Calculated properties

According to DFT (r2SCAN), a Ga atom (bonded to 5 O; 3.74 Å from the defect) at an O vacancy (charge 0; the missing O was bonded to 2 In, 1 Ga and 1 Zn; nearest metals In at 2.0 Å, In at 2.1 Å, Ga at 2.4 Å, Zn at 2.4 Å and In at 3.2 Å) in InGaZnO$_4$ in the amorphous phase (remark: not checked against measurements; a learned potential made the glass; with the core hole its sign may differ) has a Ga 1s BE shift (initial state only) vs. mean Ga BE of the defect-free film of 0.30 eV and a defect-induced initial-state shift in the Ga 1s binding energy of the same atom of -0.05 eV.